Simulation summary

- kesterite Cu2CdGeS4 (space group I-4): PBEsol+D3 hole eff. mass (directional harmonic avg.) 0.227 mₑ
- Ba4Cd2BiAsSb2 (space group Pm): PBEsol (remark: doubtful: the gap is so narrow that the bands may be inverted) hole eff. mass (directional harmonic avg.) 0.249 mₑ
- Sr4AsSbBr2 (space group P2/m): PBEsol hole eff. mass (directional harmonic avg.) 0.465 mₑ, Voigt–Reuss–Hill shear modulus 16.28 GPa, E$_{Hill}$ 40.78 GPa, Poisson's ratio (Hill) 0.253, longitudinal sound velocity v$_l$ (polycrystalline) 3.360 km/s
- KGeAs (space group R3m, #160): PBEsol hole eff. mass (directional harmonic avg.) 0.270 mₑ, Voigt–Reuss–Hill shear modulus 22.96 GPa, E$_{Hill}$ 56.33 GPa, elastic modulus C$_{11}$ 75.13 GPa, elastic modulus C$_{12}$ 19.66 GPa
- Sn2Ge2RuP4 (space group P1): SG4 hole eff. mass (directional harmonic avg.) 1.293 mₑ, alloy formation enthalpy from the P1 parent compounds Ge$_4$RuP$_4$ and Sn$_4$RuP$_4$ 32.69 meV atom⁻¹
- Cd$_4$Hg$_4$S$_7$Se (space group P3m1, #156): r2SCAN-L (remark: doubtful: the gap is so narrow that the bands may be inverted) hole eff. mass (directional harmonic avg.) 0.152 mₑ
- ScGaAl2N4 (space group R3m): r2SCAN hole eff. mass (directional harmonic avg.) 0.744 mₑ
- Li$_2$YSbTe$_3$Se (space group Pm, #6): rMGGAC hole eff. mass (directional harmonic avg.) 0.345 mₑ